Within r2SCAN meta-GGA, Mg₂Pt in Pnma is found to have a shortest Mg–Pt bond length of 2.61 Å.
Within r2SCAN meta-GGA, ScZrB₂₄ in R3̄m is found to have a number of 3d electrons per scandium atom in filled states of 1.6, a normalized first moment of the occupied Sc 3d projected density of states about E_F of -3.66 eV, a number of 4d electrons per zirconium atom in filled states of 2.6, a normalized first moment of the occupied Zr 4d projected density of states about E_F of -4.06 eV, a number of 2p electrons per boron atom in filled states of 2.4 and a normalized first moment of the occupied B 2p projected density of states about E_F of -5.54 eV.
Within r2SCAN shifted to the HSE06 gap, Li6O(PO4)Cl in F-43m is found to have an energy at which direct absorption first reaches 10 per micrometre of 8.33 eV, an absorption coefficient at 589 nm from direct transitions of 0.00 per μm and a theoretical maximum power conversion efficiency of a 0.5 μm thick solar cell from direct absorption of 0.0 %.
Within r2SCAN meta-GGA, La3AsO3 in C2/m is found to have an electron DOS effective mass of 1.4 m₀, an effective density of states for electrons at T = 300 K of 4.1e+19 cm⁻³, a gap to the next-higher conduction band of 0.02 eV, an effective mass (holes) of 0.52 m₀, a m*_DOS,h of 1.9 m₀ and a hole effective density of states (Nv) at 300 K of 6.6e+19 cm⁻³.
Within r2SCAN meta-GGA, Ta₂V₄Si₃C₃ in C2/c is found to have a mean Ta Bader volume of 12.6 Å³, a mean V Bader volume of 8.8 Å³, a mean Si Bader volume of 17.0 Å³ and a mean C Bader volume of 10.6 Å³.
ZrAs₈O₁₈ in C2/c was studied in r2SCAN shifted to the HSE06 gap, where its n(0) equals 1.87, its ε_inf equals 3.49, its real part of the complex refractive index at 589 nm equals 1.90, its long-wavelength refractive-index anisotropy equals 0.052, its optical anisotropy Δn (589 nm) equals 0.057 and its Abbe number V_d equals 37.
Within r2SCAN meta-GGA, YbPS₃ in P2₁/c is found to have a mean Yb Bader volume of 16.5 Å³, a mean P Bader volume of 10.8 Å³ and a mean S Bader volume of 26.8 Å³.
Li₄RuH₆ in R3̄c was studied in r2SCAN meta-GGA, where its electron DOS effective mass equals 1.7 m₀, its effective density of states for electrons at T = 300 K equals 5.6e+19 cm⁻³, its gap to the next-higher conduction band equals 0.00 eV, its effective mass (holes) equals 9.1 m₀, its m*_DOS,h equals 15 m₀ and its hole effective density of states (Nv) at 300 K equals 1.4e+21 cm⁻³.
K₂Hg₃Ge₂Se₈ in Aea2 was studied in HSE06 hybrid DFT, where its calculated E_g (direct) equals 2.12 eV, its calculated E_g (with SOC) equals 1.63 eV and its calculated lowest direct bandgap including spin-orbit interaction equals 2.10 eV.
Within r2SCAN+U, KNaNp₂Br₈ in P1̄ is found to have a mean K Bader volume of 21.9 Å³, a mean Na Bader volume of 10.3 Å³, a mean Np Bader volume of 22.6 Å³ and a mean Br Bader volume of 44.4 Å³.
Within r2SCAN meta-GGA, NiPdAs in P4/nmm is found to have a mean atomic volume of 14.1 Å³ per atom.
Within r2SCAN meta-GGA, ScAu₂Zn₂ in P2₁/m is found to have an interband contribution to ε_2 at 3 eV of 12 and an interband contribution to ε_2 at 5 eV of 8.3.
C₁₂H₅N₅O₂S₆ in P1̄ was studied in r2SCAN+rVV10 shifted to the HSE06 gap, where its n(589 nm) nearly ⊥ bc equals 1.38, its principal refractive index at 589 nm (axis inclined 34° to c) equals 2.33 and its refractive index at 589 nm in a direction 21° from the b axis equals 3.09.
C₂H₄BrN₃ in P2₁/c was studied in r2SCAN+rVV10, where its effective mass of holes at an angle of 23° to [101] equals 11 m₀ and its b-axis hole mass m_h,b equals 15 m₀.
Within r2SCAN shifted to the HSE06 gap, AcCO in C2/m is found to have a n(0) of 1.99, an ε_inf of 3.98, a real part of the complex refractive index at 589 nm of 2.04, a long-wavelength refractive-index anisotropy of 0.156, an optical anisotropy Δn (589 nm) of 0.174 and an Abbe number V_d of 33.
HfTi₃In₄ in Pmma was studied in r2SCAN meta-GGA, where its net magnetic moment μ equals 0.00 μB/atom.